Simulation summary

Within r2SCAN, the (11-20) LiCrSe2 surface in No. 166 (14.6 Å film) is found to have a mean distance to the nearest neighbour of 2.527 Å, a distance between the film's outermost nuclei of 13.11 Å and a shortest distance between two atoms of 2.418 Å.
the (010) HfGeO4 surface in No. 65 (9.9 Å film) was studied in r2SCAN, where its mean distance to the nearest neighbour equals 1.932 Å, its distance between the film's outermost nuclei equals 9.115 Å and its shortest distance between two atoms equals 1.843 Å.
the (100) RuPtNi2 surface in No. 119 (7.3 Å film) was studied in r2SCAN, where its mean distance to the nearest neighbour equals 2.507 Å, its distance between the film's outermost nuclei equals 5.379 Å and its shortest distance between two atoms equals 2.459 Å.
the (10-10) UOs2 surface in No. 194 (4.7 Å film) was studied in r2SCAN, where its mean distance to the nearest neighbour equals 2.467 Å, its distance between the film's outermost nuclei equals 3.135 Å and its shortest distance between two atoms equals 2.380 Å.
Within HSE06, the (100) RaSr2F6 surface in No. 139 (8.4 Å film) is found to have a mean distance to the nearest neighbour of 2.482 Å, a distance between the film's outermost nuclei of 6.592 Å and a shortest distance between two atoms of 2.387 Å.
the (100) SrTcO3 surface in No. 12 (12.2 Å film) was studied in HSE06, where its mean distance to the nearest neighbour equals 1.984 Å, its distance between the film's outermost nuclei equals 9.846 Å and its shortest distance between two atoms equals 1.796 Å.
Within r2SCAN, the (100) Nb2WSi2 surface in No. 127 (13.1 Å film) is found to have a mean distance to the nearest neighbour of 2.513 Å, a distance between the film's outermost nuclei of 11.84 Å and a shortest distance between two atoms of 2.411 Å.
Within r2SCAN, the (100) Hf2WTiO8 surface in No. 35 (10.0 Å film) is found to have a mean distance to the nearest neighbour of 1.945 Å, a distance between the film's outermost nuclei of 9.355 Å and a shortest distance between two atoms of 1.770 Å.
the (100) Ti6MoCu surface in No. 139 (10.7 Å film) was studied in r2SCAN, where its mean distance to the nearest neighbour equals 2.633 Å, its distance between the film's outermost nuclei equals 8.548 Å and its shortest distance between two atoms equals 2.525 Å.
Within PBEsol, the (100) Mg2Sn5 surface in No. 127 (15.6 Å film) is found to have a mean distance to the nearest neighbour of 3.058 Å, a distance between the film's outermost nuclei of 14.25 Å and a shortest distance between two atoms of 3.002 Å.
Within PBEsol, the (101) Co3PdNi2 surface in No. 123 (4.9 Å film) is found to have a mean distance to the nearest neighbour of 2.332 Å, a distance between the film's outermost nuclei of 3.906 Å and a shortest distance between two atoms of 2.183 Å.
Within PBEsol, a (001) film of SrPtIn (about 14 Å thick (on the ordered crystal's own axes), with Cu for the outermost Pt) is found to have a mean distance to the nearest neighbour of 2.764 Å, a height between the outermost atoms of 12.66 Å and a distance from a replaced site to the nearest atom of the rest of the film of 2.517 Å.